amorphous HfO2 with 6.7 OH per nm², reaction C4H12NOSi* + H2O → C4H13NOSi + OH* at a full inhibitor layer of bis(dimethylamino)dimethylsilane (bound by SiMe2(NMe2)2 + H* → SiC4H12N* + C2H7N; 1.7 per nm²), 1.19 nm² cell, gas at 10 Pa
functional: transition-state theory on rev-vdW-DF2//r2SCAN+rVV10
remark: r2SCAN+rVV10 missed its lab check on layers' densities and losses; one patch of a glass that a learned potential made
activation energy for reaction out of the adsorbed state from the Arrhenius equation at 250 °C: 0.49 eV
log10 of the surface reaction rate constant relative to the adsorbed state, k in s⁻¹, T = 250 °C: 7.1
Arrhenius activation energy for desorption of the gaseous product at 250 °C: 0.84 eV
log10 k<sub>des</sub> (k<sub>des</sub> in s⁻¹) for the gaseous product at 250 °C: 11.1
lg of the reactive collision probability at the surface at 250 °C: -6.2